Computed values

crystal  symmetry  case  theory  remark  result
SnClBr<sub>3</sub>  #9  -  r2SCAN+D3(BJ)  without LO-TO splitting  top optical phonon 346 cm-1
Lu<sub>2</sub>O<sub>2</sub>Te  #164  -  DFT (r2SCAN)  -  hole mass (harmonic mean over directions) 0.362 m_e
tetragonal BaO2  I4/mmm  +1.5% uniaxial strain along [110]  DFT (PBEsol)  -  energy relative to the unstrained cell 1.264 meV/atom; uniaxial stress, positive in tension 1.859 GPa
Zr<sub>4</sub>CN<sub>3</sub>  #166  +3% [0001]/[1-100] shear strain  DFT (LDA)  -  density of states within about 0.2 eV of the Fermi level 0.300 states/eV per atom
BeLi2Br4  I-42m  -  DFT (r2SCAN)  -  volume 26.3 Å³/atom
CsKH<sub>2</sub>S<sub>2</sub>  #6  -  evGW@r2SCAN  -  calculated smallest direct gap 6.389 eV
Ti<sub>2</sub>Ru<sub>3</sub>Al  #123  -  AM05  -  volume 13.8 Å³/atom
SnGe  P3m1  -0.75% biaxial strain in the (11-20) plane  DFT (PBEsol)  -  energy relative to the unstrained cell 1.035 meV/atom; mean in-plane stress, positive in tension -0.791 GPa
MnCo4Cd2In  Pmmm  -  SevenNet-l3i5 (machine-learned potential)  doubtful: it relaxed to a cell whose proportions differ from the given one's by over 8%  lowest optical phonon at the zone centre (negative if imaginary) -51.34 cm⁻¹
GaInNAs  Pmn21  -  OFR2  -  energy of formation -0.26 eV/atom
La<sub>4</sub>Pt<sub>4</sub>SbAs<sub>3</sub>  #44  -  DFT (r2SCAN)  -  mean distance from Sb to its 3 nearest neighbours 2.629 Å
Mg<sub>3</sub>Er  #225  -  DFT (PBEsol)  -  volume 24.3 Å³/atom
Mg<sub>2</sub>STe  #156  -2% strain applied along the [0001] axis  hybrid DFT (HSE06)  -  calculated band gap 2.50 eV
ZnBeSe<sub>2</sub>  #122  +1.5% [110]/[001] shear strain  hybrid DFT (HSE06)  -  calculated band gap 3.56 eV
K<sub>3</sub>YNb<sub>2</sub>O<sub>8</sub>  #164  -  AM05  doubtful: it includes the strain energy of another functional's geometry  energy of formation -2.69 eV/atom
CaHfTiPt<sub>2</sub>  #119  -  r2SCAN+SOC  -  density of states within about 0.2 eV of the Fermi level 0.543 states/eV per atom
MgPb<sub>3</sub>S<sub>3</sub>Se  #160  -  PET-MAD-S 1.6 (machine-learned potential)  -  bulk modulus 58 GPa
In<sub>3</sub>Ga<sub>2</sub>P<sub>2</sub>As<sub>3</sub>  #5  in the In<sub>3</sub>Ga<sub>2</sub>P<sub>2</sub>Sb<sub>3</sub> lattice  PET-MAD-S 1.6 (machine-learned potential)  -  lowest optical phonon at the zone centre (negative if imaginary) 73.81 cm⁻¹
KYSTe  #160  -  PET-MAD-S 1.6 (machine-learned potential)  -  energy of formation -1.94 eV/atom
CsRbKSb  #216  -  PBEsol+D3  without LO-TO splitting  top optical phonon 101 cm-1
Ti<sub>2</sub>Rh  #139  biaxially strained by -3.6% in the (001) plane  SG4  -  volume 14.4 Å³/atom
NaCd<sub>2</sub>InBr<sub>6</sub>  #146  -  DFT (r2SCAN)  -  energy of formation -1.21 eV/atom
Pt<sub>5</sub>CdP  #123  -  OFR2  -  energy of formation -0.36 eV/atom
Ag<sub>3</sub>TaSSe<sub>3</sub>  #160  biaxially strained by -2.25% in the (0001) plane  DD-RSH-CAM  -  calculated band gap 3.17 eV